Computed values

ordered Sc0.5Al0.5N in #160 (biaxial ε∥ = -0.75%, (10-10) plane) was studied in DFT-PBEsol, where its energy relative to the unstrained cell equals 1.422 meV/atom and its mean in-plane stress, positive in tension equals -2.347 GPa. Within MACE-MPA-0 (machine-learned potential), LiCoF4 in #14 (-2% uniaxial strain parallel to [100]) (remark: not the ground state) is found to have an energy relative to the unstrained cell of 0.815 meV/atom and a uniaxial stress, positive in tension of -1.133 GPa. In7P5As2 in #160 (biaxial ε∥ = +1.5%, (0001) plane) was studied in PBE+D3(BJ), where its energy relative to the unstrained cell equals 4.601 meV/atom and its mean in-plane stress, positive in tension equals 1.801 GPa. Within rSCAN, tetrairon nitride (Fe4N) in #221 (-0.5% uniaxial strain parallel to [001]) (remark: doubtful) is found to have an energy relative to the unstrained cell of 0.207 meV/atom and a uniaxial stress, positive in tension of -1.153 GPa. Within DFT-PBE, ScInGa2O6 in #146 (biaxial ε∥ = -0.75%, (0001) plane) is found to have an energy relative to the unstrained cell of 1.600 meV/atom and a mean in-plane stress, positive in tension of -2.765 GPa. In5P3As2 in R3m (+1.5% uniaxial strain along [0001]) was studied in PBEsol+D3, where its energy relative to the unstrained cell equals 1.831 meV/atom and its uniaxial stress, positive in tension equals 1.477 GPa. In3Na5O4 in #25 (+1% uniaxial strain parallel to [010]) was studied in revPBE, where its energy relative to the unstrained cell equals 0.192 meV/atom and its uniaxial stress, positive in tension equals 0.341 GPa. CsRbBi2F8 in #10 (biaxial ε∥ = -1%, (010) plane) was studied in DFT-PBEsol, where its energy relative to the unstrained cell equals 0.897 meV/atom and its mean in-plane stress, positive in tension equals -0.740 GPa. Within PET-OMat-S (machine-learned potential), Sc3BSn in #221 (+1% uniaxial strain parallel to [111]) is found to have an energy relative to the unstrained cell of 0.922 meV/atom and a uniaxial stress, positive in tension of 1.471 GPa. Within SevenNet-l3i5 (machine-learned potential), Au2BiScO4 in P-3m1 (+1.5% biaxial strain in the (0001) plane, other dimensions held) is found to have an energy relative to the unstrained cell of 4.141 meV/atom and a mean in-plane stress, positive in tension of 2.621 GPa. chalcopyrite CuGaSe2 in I-42d (+1.5% biaxial strain in the (001) plane) was studied in DFT-PBE, where its energy relative to the unstrained cell equals 2.370 meV/atom and its mean in-plane stress, positive in tension equals 1.109 GPa. Within MACE-MPA-0 (machine-learned potential), GaAl2BP4 in #6 (+2% biaxial strain in (001), no Poisson relaxation) is found to have an energy relative to the unstrained cell of 9.396 meV/atom and a mean in-plane stress, positive in tension of 3.949 GPa. Within PBE+D3(BJ), BiSb3Te6 in #160 (biaxial ε∥ = +0.5%, (0001) plane) is found to have an energy relative to the unstrained cell of 0.306 meV/atom and a mean in-plane stress, positive in tension of 0.321 GPa. Within DFT-PBE, Pt2Hg2O7 in #227 (+2% strain along the [001] axis, no transverse cell relaxation) is found to have an energy relative to the unstrained cell of 3.407 meV/atom and a uniaxial stress, positive in tension of 4.660 GPa. ordered Ga1.5Al0.5O3 in #8 (-3.6% strain along the [010] axis, no transverse cell relaxation) was studied in GFN1-xTB (tight binding), where its energy relative to the unstrained cell equals 10.50 meV/atom and its uniaxial stress, positive in tension equals -8.709 GPa. 8H-SiC in P63mc (+3% biaxial strain in the (10-10) plane) was studied in DFT-PBEsol (remark: doubtful), where its energy relative to the unstrained cell equals 30.00 meV/atom.